Calculated properties

* uncovered (111) face of copper, surface Cu atom (bonded to 9 Cu, and to 2 C of the adsorbate; 0.2 Å above the adsorbate-free surface's top heavy atom) beside the adsorbed product of the step Et* → CH2=CH2* + H* (earlier: Et is adsorbed alone), coverage 1.14 × 10¹⁴ cm⁻²: PBEsol ΔSCF on r²SCAN+rVV10 geometries (remark: the product may have lower forms) Cu 2p3/2 binding energy (referenced to the Fermi level, calibrated to one measured line) 932.99 eV, Cu 2p3/2 core-level shift with respect to the substrate line 0.18 eV